compound, case, functional, remark, result
"TiN(111) with a full layer of O in place of the next N layer, with adsorbed H2S", "intact molecule, surface coverage 1.08 nm^-2", r2SCAN+rVV10, an idealized termination, "Q_Bader(adsorbate), net 0.01 e; work function shift upon adsorption -0.10 eV"
CHCHCCHC adsorbed on Si-terminated C49-TiSi2(021) (axes a < c < b), -, rev-vdW-DF2, -, adsorbate net charge from Bader charge analysis -2.93 e; work function change upon adsorption at one adsorbate per 1.36 nm² -0.36 eV; largest harmonic frequency of the adsorbed species 3013 cm⁻¹